We ran DFT (r2SCAN) on one extra Pt atom in NbB₂ (niobium diboride) (P6/mmm, no. 191) (having taken the site of one B, which it pushed off) and found that its magnetic moment of Pt is 0 μB, its relaxation volume is 25.6 Å³ and its shortest Pt-B distance is 2.02 Å.